Calculated properties

| crystal | symmetry | system | theory | remark | result |
|---|---|---|---|---|---|
| (10-14) surface of CoCl₂ | - | reaction Co* + 2 Cl* + 2 CH3CN(g) → Co vacancy + CoCl2(CH3CN)2(g) at a top Co atom (originally bonded to 5 Cl), surface unit cell of 1.49 nm² | HSE06-D3(BJ)//r2SCAN+rVV10 | not checked against measurements | net reaction energy per atom removed 1.27 eV |
| amorphous phase of Cu₆₀Zr₄₀ | - | nonmagnetic calculation, bond cutoff 0.45 Å above the sum of the covalent radii | r²SCAN | a learned potential made the glass | mean Cu-Cu distance 2.60 angstrom; mean bond length between neighboring copper and zirconium atoms 2.87 angstrom; mean Zr-Zr distance 3.35 angstrom |
| amorphous Si3N4 with 4.3 NH2 and 4.3 NH per nm² | - | RuO4 adsorbed on a full inhibitor layer of 1,2,4-triazole (bound by triazole + NH2* → C2H2N3* + NH3; 3.4 per nm²), 1.16 nm² cell | transition-state theory on optB88-vdW//r2SCAN+rVV10 | not checked against measurements; one patch of a glass that a learned potential made; the slab has a lower form; with estimated vibrations | activation energy of non-dissociative desorption at 250 °C (Arrhenius) 0.57 eV; log10(k_des/s⁻¹) for molecular desorption at 150 °C 8.6; log10(k_des/s⁻¹) for molecular desorption at 250 °C 9.9; log10(k_des/s⁻¹) for molecular desorption at 350 °C 10.8 |
| the gas-phase dissociative electron attachment e⁻ + WCp → W⁻ + Cp | - | - | B2GP-PLYP-D3(BJ)//ωB97X-D3(BJ) | not checked against measurements; a ground state's spin is unsure; a structure keeps a stray imaginary mode | reaction threshold energy from thermochemistry at 0 K 2.78 eV |
| zinc-blende GaP | F-43m | Au on Ga's site, net spin 2 μB at charge 0 and 1 μB at charge -1 | HSE | the spin is unsure | (0/−) charge transition level above the VBM 0.57 eV; (0/−) charge transition level below the CBM 1.69 eV |
| reaction Rh(acac)(cod)* → Rh(cyclo[CH2CH2CHCHCH2CHCHCH])(acac)* + H* on Rh(111) precovered with 5.1 H per nm² | - | 1.57 nm² cell, acac: acetylacetonate, cod: 1,5-cyclooctadiene | RPBE//rev-vdW-DF2 | it binds differently on the clean surface | transition-state energy relative to that on the clean surface, both referenced to the gas phase 0.28 eV |
| alpha-quartz SiO2 | P3221 | Pt on Si's site, charge +1, spin 1/2, about C2 symmetry, nucleus: Pt with 4 O at 1.83 to 1.89 Å, part of the defect and with the most spin | r2SCAN on HSE06 geometries | transition-metal guests' couplings missed their lab check; the ground state is unsure; the orbital term is left out, and may be large; in a test radical the isotropic part was over 25% off the all-electron value | b(¹⁹⁵Pt) (A_∥ = a_iso + 2b) -58.7 MHz |
| antipolar orthorhombic (Pbca) Hf0.5Zr0.5O2 with Sc on 12.5% of the cation sites and compensating vacancies on 3.12% of the O sites | - | stress-free, one quasi-random Hf14Zr14Sc4O62 cell | r2SCAN+rVV10 | not checked against measurements | minimum pseudocubic lattice parameter 5.024 angstrom; intermediate pseudocubic lattice parameter 5.093 angstrom; max(a_pc, b_pc, c_pc) 5.201 angstrom |